{"formula": "magnesium mercury oxide (MgHgO2)", "sg": "R-3m", "case": "+2.4% axial strain along [0001] at fixed cross-section", "xc": "vdW-DF-C09", "total energy per atom referenced to zero strain [meV/atom]": 9.275, "stress along the uniaxial loading direction (positive for tension) [GPa]": 9.023}
{"formula": "zirconium orthogermanate", "sg": "Cmmm", "case": "under biaxial strain of +0.75% in the (001) plane", "xc": "r2SCAN", "total energy per atom referenced to zero strain [meV/atom]": 1.219, "half-trace of the in-plane stress tensor (compression negative) [GPa]": 2.832}
{"formula": "calcium magnesium nitride", "sg": "P-3m1", "case": "-2.25% axial strain along [0001] at fixed cross-section", "xc": "r2SCAN", "total energy per atom referenced to zero strain [meV/atom]": 4.307, "stress along the uniaxial loading direction (positive for tension) [GPa]": -4.535}
{"formula": "tantalum niobium cobalt germanide (Ta3NbCo4Ge4)", "sg": "P-43m", "case": "under uniaxial strain of +1% in the [110] direction", "xc": "rVV10", "total energy per atom referenced to zero strain [meV/atom]": 1.205, "stress along the uniaxial loading direction (positive for tension) [GPa]": 2.422}
{"formula": "Ga2AlInAs3Sb", "sg": "Cm", "case": "+1% biaxial strain in the (100) plane", "xc": "vdW-DF2", "total energy per atom referenced to zero strain [meV/atom]": 1.686, "half-trace of the in-plane stress tensor (compression negative) [GPa]": 0.953}
{"formula": "CaCdAsH", "sg": "P63mc", "case": "+1.5% axial strain along [11-20] at fixed cross-section", "xc": "r2SCAN", "total energy per atom referenced to zero strain [meV/atom]": 1.393, "stress along the uniaxial loading direction (positive for tension) [GPa]": 1.453}
{"formula": "Ba2BiSbO6", "sg": "C2/m", "case": "under uniaxial strain of +1% in the [100] direction", "xc": "BLYP+D3", "total energy per atom referenced to zero strain [meV/atom]": 0.721, "stress along the uniaxial loading direction (positive for tension) [GPa]": 1.350}
{"formula": "Cd4SSe3", "sg": "Pm", "case": "under biaxial strain of -0.8% in the (001) plane", "xc": "revTPSS", "total energy per atom referenced to zero strain [meV/atom]": 0.829, "half-trace of the in-plane stress tensor (compression negative) [GPa]": -0.502}
{"formula": "tungsten dinitride", "sg": "P-6m2", "case": "under biaxial strain of -1.2% in the (10-10) plane", "xc": "r²SCAN+SOC", "total energy per atom referenced to zero strain [meV/atom]": 7.353, "half-trace of the in-plane stress tensor (compression negative) [GPa]": -10.87}
{"formula": "Li3N", "sg": "Pm-3m", "case": "-2% uniaxial strain along [001]", "xc": "PBEsol", "total energy per atom referenced to zero strain [meV/atom]": 2.155, "stress along the uniaxial loading direction (positive for tension) [GPa]": -2.440}
{"formula": "Ga2AlPAs2", "sg": "I-4m2", "case": "under biaxial strain of +0.8% in the (001) plane", "xc": "PET-OMAD-S (machine-learned potential)", "total energy per atom referenced to zero strain [meV/atom]": 0.876, "half-trace of the in-plane stress tensor (compression negative) [GPa]": 0.796}
{"formula": "chalcopyrite CuInSe2", "sg": "I-42d", "case": "+1.6% biaxial strain in the (110) plane", "xc": "r²SCAN+rVV10", "total energy per atom referenced to zero strain [meV/atom]": 4.022, "half-trace of the in-plane stress tensor (compression negative) [GPa]": 1.660}
{"formula": "magnesium mercury sulfide (Mg2Hg5S7)", "sg": "R3m", "case": "[0001]–[1-100] shear strain: +3%", "xc": "r2SCAN", "total energy per atom referenced to zero strain [meV/atom]": 0.993, "τ [GPa]": 0.427}
{"formula": "yttrium oxytelluride", "sg": "I4/mmm", "case": "+1.6% axial strain along [100] at fixed cross-section", "xc": "PBEsol", "total energy per atom referenced to zero strain [meV/atom]": 2.727, "stress along the uniaxial loading direction (positive for tension) [GPa]": 3.020}
{"formula": "magnesium cadmium mercury telluride (MgCd2Hg2Te5)", "sg": "R3m", "case": "(0001) plane strained biaxially by +2%, remaining dimensions unchanged", "xc": "r2SCAN", "total energy per atom referenced to zero strain [meV/atom]": 7.841, "half-trace of the in-plane stress tensor (compression negative) [GPa]": 1.706}
{"formula": "cubic mercuric telluride", "sg": "F-43m", "case": "under uniaxial strain of +2% in the [111] direction", "xc": "PET-OMat-S (machine-learned potential)", "total energy per atom referenced to zero strain [meV/atom]": 2.789, "stress along the uniaxial loading direction (positive for tension) [GPa]": 1.121}
{"formula": "TaAs", "sg": "I41md", "case": "+4.5% shear strain between [001] and [110]", "xc": "r²SCAN50", "total energy per atom referenced to zero strain [meV/atom]": 1.451, "τ [GPa]": 4.394}
{"formula": "K2CdSnS4", "sg": "I-42m", "case": "+1.5% biaxial strain in the (110) plane", "xc": "LDA", "total energy per atom referenced to zero strain [meV/atom]": 2.326, "half-trace of the in-plane stress tensor (compression negative) [GPa]": 1.030}
{"formula": "In2NP", "sg": "P3m1", "case": "under biaxial strain of -0.75% in the (0001) plane", "xc": "HSEsol", "total energy per atom referenced to zero strain [meV/atom]": 1.114, "half-trace of the in-plane stress tensor (compression negative) [GPa]": -1.236}
{"formula": "GaAl3P3Sb", "sg": "Cm", "case": "-3% uniaxial strain along [010]", "xc": "GFN1-xTB (tight binding)", "total energy per atom referenced to zero strain [meV/atom]": 6.461, "stress along the uniaxial loading direction (positive for tension) [GPa]": -3.155}
{"formula": "intermetallic TiAu4", "sg": "I4/m", "case": "under uniaxial strain of -0.75% in the [100] direction", "xc": "MACE-MPA-0 (machine-learned potential)", "total energy per atom referenced to zero strain [meV/atom]": 0.243, "stress along the uniaxial loading direction (positive for tension) [GPa]": -0.591}
{"formula": "barium gallium aluminum selenide (BaGaAlSe4)", "sg": "P4/nbm", "case": "under biaxial strain of -1.5% in the (001) plane", "xc": "PBEsol", "total energy per atom referenced to zero strain [meV/atom]": 2.854, "half-trace of the in-plane stress tensor (compression negative) [GPa]": -0.964}
{"formula": "lanthanum palladium zinc germanide (LaPdZnGe2)", "sg": "I-4m2", "case": "(110) plane strained biaxially by +2%, remaining dimensions unchanged", "xc": "PET-MAD-S 1.6 (machine-learned potential)", "total energy per atom referenced to zero strain [meV/atom]": 8.632, "half-trace of the in-plane stress tensor (compression negative) [GPa]": 3.479}
{"formula": "rock salt barium monoxide", "sg": "Fm-3m", "case": "under biaxial strain of +0.5% in the (110) plane", "xc": "rigid-ion Morse (force field)", "total energy per atom referenced to zero strain [meV/atom]": 0.327, "half-trace of the in-plane stress tensor (compression negative) [GPa]": 0.500}